{"formula": "elementary step MoCl5* → MoCl4* + Cl* on Si-covered Mo(321) with 5.4 preadsorbed Si atoms per nm²", "case": "1.11 nm² cell", "xc": "harmonic transition-state theory on optB88-vdW//rev-vdW-DF2", "remark": "the same calculation in rev-vdW-DF2 missed its lab check on clean surfaces' barriers; an adsorbed state may be short-lived; it may split as it lands; may be too fast, as any rise to the separated fragments isn't counted", "log10(k1/s⁻¹), forward step, T = 200 °C": 12.1, "log10(k1/s⁻¹), forward step, T = 300 °C": 12.1, "log10(k1/s⁻¹), forward step, T = 400 °C": 12.2}
{"formula": "reaction N2O* → N2* + O* on Rh(111) precovered with 1.3 hfac per nm²", "case": "1.57 nm² cell, hfac: hexafluoroacetylacetonate", "xc": "harmonic transition-state theory on RPBE//rev-vdW-DF2", "remark": "the reactant is unbound in this method, so this means little", "log10(k1/s⁻¹), forward step, T = 200 °C": 12.2, "log10(k1/s⁻¹), forward step, T = 300 °C": 12.3, "log10(k1/s⁻¹), forward step, T = 400 °C": 12.5}
{"formula": "the reaction Ir(acac)(CO)2* → Ir(CO)2* + acac* on Ir(111) precovered with 11.2 Al per nm²", "case": "1.61 nm² cell, acac: acetylacetonate", "xc": "harmonic transition-state theory on r2SCAN+rVV10//rev-vdW-DF2", "remark": "the same calculation in rev-vdW-DF2 missed its lab check on clean surfaces' barriers; the surface itself rearranges; a bond is so stretched that an adsorbate may be little more than its pieces; the layer rearranges into a higher form than its reference, and a lower one may exist; it may split as it lands; the search may have missed a lower arrangement of the layer; no saddle was found on the path; may be too fast, as any rise to the separated fragments isn't counted", "log10(k1/s⁻¹), forward step, T = 200 °C": 11.9, "log10(k1/s⁻¹), forward step, T = 300 °C": 12.3, "log10(k1/s⁻¹), forward step, T = 400 °C": 12.5}
{"formula": "the reaction Ru(acac)2(CO)2* → Ru(CH3C(O)CHC(CH2)O)(acac)(CO)2* + H* on Ru(0001) precovered with 12.6 Si per nm²", "case": "1.59 nm² cell, acac: acetylacetonate", "xc": "harmonic transition-state theory on optB88-vdW//rev-vdW-DF2", "remark": "the same calculation in rev-vdW-DF2 missed its lab check on clean surfaces' barriers; the surface itself rearranges; an adsorbed state may be short-lived; the layer has a lower arrangement that the search missed; the search may have missed a lower arrangement of the layer; DFT didn't follow the whole path; may be too fast, as any rise to the separated fragments isn't counted", "log10(k1/s⁻¹), forward step, T = 200 °C": 1.7, "log10(k1/s⁻¹), forward step, T = 300 °C": 3.3, "log10(k1/s⁻¹), forward step, T = 400 °C": 4.4}